Simulation summary

compound  symmetry  functional  remark  incompressibility [GPa]
Y6In2C  Fm-3m  MACE-MPA-0 (machine-learned potential)  -  50
In3Ga2As5  C2  PBEsol  -  60
WRu2Al  Fm-3m  PBEsol  -  280
HfCu4Zn4  No. 139  PBEsol  -  126
La2Nb2O5S2  No. 139  PBEsol  -  139
KScSeS  No. 12  MACE-MPA-0 (machine-learned potential)  -  42
Y4SnSiS2  No. 119  PBEsol  -  77
ZrCu2Ga  No. 194  PET-OMat-S (machine-learned potential)  -  122
In7GaSe8  No. 160  rVV10  -  29
Ti3AuAl2  No. 123  EAM (force field)  -  66
CaZn2Al2  No. 129  PBEsol  -  65
Li3Hg2In3Se3S5  P1  r2SCAN  -  41
Rb2Li2Zn2Te3S  C2  MACE-MPA-0 (machine-learned potential)  -  19
AgAl6  No. 139  PBEsol  -  90
LaAuS2  No. 51  PET-MAD-S 1.6 (machine-learned potential)  -  52
Sc2Pd8Zn2InGa3  No. 71  MACE-MPA-0 (machine-learned potential)  doubtful: it relaxed to a cell whose proportions differ from the given one's by over 8%  117
BaCoSi  No. 129  MACE-MPA-0 (machine-learned potential)  -  28
La2AsTe  No. 59  PET-OMAD-S (machine-learned potential)  -  63
Ba3Pt4Sn4  No. 217  r2SCAN  -  74
WMo2CrN4  No. 156  PBEsol  -  382
KAlSeTe  I212121  r2SCAN  -  25
Au6Cu7  R-3m  MACE-MPA-0 (machine-learned potential)  -  123
Au3Ag5  No. 119  EAM (force field)  -  123
Cu5O8  No. 216  MACE-MPA-0 (machine-learned potential)  -  118
Zn3PbSe4  No. 221  MACE-MPA-0 (machine-learned potential)  -  63
Sr3BeN2O  No. 123  MACE-MPA-0 (machine-learned potential)  -  78
Sc2ZrTaNi8Ga4  Imm2  PET-OMat-S (machine-learned potential)  -  143
BaSc2As2  No. 139  PBEsol  -  45
SnTe2  No. 137  r2SCAN+D3(BJ)  -  24
Ca2PtO4  No. 55  PBEsol  -  128
MgCdZn4O6  C2/m  PBEsol  -  163
BaMg2AgZn  I4mm  PET-MAD-S 1.6 (machine-learned potential)  -  37